Simulation summary

- PdRhSe3 (space group R-3, rhombohedral), Sc(Rh), 1 in every 6 substituted: hybrid DFT (HSE06) mean density of states in a window of roughly ±0.4 eV centred on E_F 0.434 states/eV per atom
- SrRh6SiAs3 (space group P-6m2, hexagonal), neutral Rh(i), 33 atoms/cell: AM05 mean density of states in a window of roughly ±0.4 eV centred on E_F 0.436 states/eV per atom
- Ta2Mo2CN3 (space group P3m1, trigonal), W(Mo) (next to 3 C and 3 N), 25% W substitution: rVV10 mean density of states in a window of roughly ±0.4 eV centred on E_F 0.341 states/eV per atom
- Ta3W3C2N4 (space group P3m1, trigonal), neutral Va(N) (site 1 of 4), 48 atoms/cell: HSEsol mean density of states in a window of roughly ±0.4 eV centred on E_F 0.177 states/eV per atom